DFT results

wurtzite ZnO (space group P63mc), Ag on Zn's site next to F on O's site, charge +1, spin 1/2, about Cs symmetry, nucleus: Zn with 4 O at 1.95 to 1.99 Å, 3.06 Å from the atom with the most spin, mean of 2 alike by r2SCAN on HSE06 geometries (remark: the isotropic part lacks core polarization) → a_iso(⁶⁷Zn) -7.05 MHz, b(⁶⁷Zn) (hyperfine convention A∥ = a + 2b) 1.21 MHz